{"compound": "Na2TlBi", "space_group": "Fm-3m", "method": "r2SCAN meta-GGA", "ε∞": 40.72, "wavenumber of the softest optical phonon [cm-1]": 19, "highest phonon frequency at Γ with the non-analytical term correction [cm-1]": 153, "average Born effective charge of Tl [e]": 4.03, "highest principal index of refraction": 6.38}
{"compound": "As₄Te₃S", "space_group": "C2/c", "method": "r2SCAN meta-GGA", "ε∞": 10.60}
{"compound": "caesium tellurite", "space_group": "P321", "method": "r2SCAN meta-GGA", "ε∞": 2.88}
{"compound": "tantalum oxide phosphate", "space_group": "P4/n", "method": "r2SCAN meta-GGA", "ε∞": 3.72, "lowest optical phonon frequency at Γ [cm-1]": 45, "highest phonon frequency at Γ with the non-analytical term correction [cm-1]": 1238, "average frequency ω_avg of the polar lattice vibrations [cm-1]": 300}
{"compound": "ThSe2", "space_group": "P21/m", "method": "r2SCAN meta-GGA", "ε∞": 7.35, "wavenumber of the softest optical phonon [cm-1]": 63, "highest phonon frequency at Γ with the non-analytical term correction [cm-1]": 216, "total width of the hyperbolic bands [cm-1]": 45, "lowest polar phonon frequency [cm-1]": 116}
{"compound": "Sr₂PtTiO₆", "space_group": "I4/m", "method": "r2SCAN meta-GGA", "ε∞": 6.45, "wavenumber of the softest optical phonon [cm-1]": -28, "highest phonon frequency at Γ with the non-analytical term correction [cm-1]": 806, "highest principal index of refraction": 2.54, "largest principal value of Z*(Ti) [e]": 8.12}
{"compound": "Na7S2Cl3", "space_group": "P3m1", "method": "r2SCAN meta-GGA", "ε∞": 2.61}
{"compound": "BaCuCl", "space_group": "P4/nmm", "method": "r2SCAN meta-GGA", "ε∞": 6.45, "lowest optical phonon frequency at Γ [cm-1]": -6, "highest phonon frequency at Γ with the non-analytical term correction [cm-1]": 217}